[DFT-r2SCAN] BaI2·2H2O (No. 15): electron mass (at 4° from the normal to the bc plane) = 0.34 m_e, electron mass (across that direction) = 0.30 m_e
[DFT-r2SCAN] TlCuGaF6 (No. 5): electron mass (at 8° from [101]) = 18 m_e, electron mass (along b) = 30 m_e